We ran PBEsol on r2SCAN geometries on Y migration by the vacancy mechanism in TiN in Fm-3m (on Ti's site, paired with a vacancy of Ti, rich limits set by the pure elements or spontaneous vacancies, ignoring other compounds) (remark: the same calculation in r2SCAN missed its lab check; diffusion in real samples may be far faster) and found that its activation energy for diffusion including vacancy formation in the titanium-rich limit is 6.23 eV and its activation energy for diffusion including vacancy formation in the nitrogen-rich limit is 3.69 eV.
When the C-S pair (CN–SN) in cubic BN (in its lowest form at each charge) is calculated with r²SCAN (remark: not checked against measurements), the lowest principal value of the defect elastic dipole, q = +1, Fermi energy at the valence-band maximum (expansion positive) is 20.9 eV, the intermediate principal component of the defect elastic dipole in charge state +1, Fermi energy at the valence-band maximum, positive for a defect that expands the host is 29.5 eV and the highest principal component of the elastic dipole tensor, P_max (charge state +1, Fermi level at the valence band maximum, positive for expansion of the host) is 30.8 eV.
When Nb on Zr's site in ZrB2 in P6/mmm (rich limits set by the pure elements or spontaneous vacancies, ignoring other compounds) is calculated with r²SCAN (remark: not checked against measurements; may not be converged with the cell's size), the defect formation energy of dissolved Nb, Zr-rich chemical potentials, bulk Nb reference is 0.90 eV and the defect formation energy of dissolved Nb, B-rich chemical potentials, bulk Nb reference is -2.30 eV.
We ran LC-ωPBE-D3(BJ)/SMD//B3LYP-D4 on aq. H2O2 oxidation of GeH(GeH3)(SiH3)-SiH3 (Ge-Si bond, SiGe cluster model) (3 further explicit waters, etchant at 1 mol/L, an alternative to the lowest path found, multistep oxidation) (remark: this method missed its lab check; ωB97M-V's barriers for Ge and SiGe are far above those from measured etch rates) and found that its activation free energy at 25 °C (largest rise from the reactants or any earlier minimum) is 153.9 kJ/mol.
We ran r2SCAN+rVV10 on the reaction O-H* + (O)2Zr(C5H5)(NMe2)* → (O)3Zr(C5H5)* + HNMe2 (later ligand exchange; following O-H* + ZrCp(NMe2)3 → O-Zr(C5H5)(NMe2)2* + HNMe2 and then O-H* + O-Zr(C5H5)(NMe2)2* → (O)2Zr(C5H5)(NMe2)* + HNMe2; the grafted Zr is bonded to three O of the surface) on hydroxylated α-Al2O3(0001), with 15.3 bridging OH per nm² (1.37 nm² cell) (remark: not checked against measurements; the proton has already passed before the step; the starting fragment isn't quite the equation's) and found that its energy of reaction including desorption of the gaseous product is 1.17 eV, its ΔE_rxn to the adsorbed products, prior to product desorption is 0.72 eV and its ΔE for desorption of the volatile product is 0.44 eV.
We ran PBEsol on HSE06 geometries on the Si-Y pair (SiAl–YAl) in AlN (charge 0, spin 1/2, about C1 symmetry, nucleus: N with 1 Si at 1.81 Å and 3 Al at 1.90 to 1.96 Å, 1.81 Å from the atom with the most spin) and found that its ¹⁴N isotropic hyperfine coupling constant is 48.8 MHz, its ¹⁴N anisotropic hyperfine constant b (A∥ = a + 2b) is 2.23 MHz, its quadrupolar coupling constant CQ for nitrogen-14 is 0.90 MHz and its Voronoi spin population of the atom is 0.071 electrons.
When t-phase Hf0.75Zr0.25O2 (P42/nmc) with 6.25% Ca (cation-site basis) and 3.12% compensating O vacancies (O-site basis) (stress-free, one quasi-random Hf23Zr7Ca2O62 cell) is calculated with r²SCAN (remark: not checked against measurements; the tetragonal cell is distorted, and is tetragonal only on average), the average high-frequency dielectric constant ε∞ is 4.68.
When an O atom (bonded to 3 In and 1 Zn; 3.25 Å from the defect) at an O vacancy holding two H (charge 0; as two H on metals; the missing O was bonded to 4 In; nearest metals In at 2.1 Å, In at 2.3 Å, In at 2.4 Å, In at 2.8 Å and Zn at 3.7 Å) in In-Zn-O in the amorphous phase (In:Zn at. ratio 2:1) is calculated with HSE06 on r2SCAN geometries (remark: such values missed their lab check; a learned potential made the glass), the ¹⁷O quadrupolar coupling constant C_Q is 2.81 MHz.